First-principles data

HgCu2SiS4 [Pmn2_1], Ru dopant on a Si site (RuSi), 1 out of 4 by r²SCAN → ΔE_sub 1.88 eV
defect chalcopyrite Ga2ZnSe4, Ag dopant on a Zn site (AgZn), 1 out of 5 by r²SCAN → ΔE_sub 2.15 eV
CaTi2O4-type Al2MgO4, Rh dopant on an Al site (RhAl), 1 out of 12 by r²SCAN → ΔE_sub 6.38 eV
SnPd2SrAs [Cmme], Si dopant on an As site (SiAs), 1 out of 6 by r2SCAN-L (remark: doubtful: it includes the strain energy of another functional's geometry) → ΔE_sub 0.37 eV
W4S7Te [Pm], I dopant on a S site (IS) (site 6 of 7), 1 out of 28 by r2SCAN+rVV10 → ΔE_sub 2.60 eV
TaHf3S7Se [P3m1], Cl dopant on a S site (ClS) (site 4 of 7), 1 out of 28 by PET-OMat-S (machine-learned potential) (remark: doubtful: it includes the strain energy of another functional's geometry) → ΔE_sub -0.90 eV
CsCl-type AlY, Sr dopant on an Y site (SrY), 1 out of 16 by MS0 → ΔE_sub 1.13 eV
Zr5P2S4 [R-3m], Se substituting for P, 1 in 6 by rVV10 → ΔE_sub 0.55 eV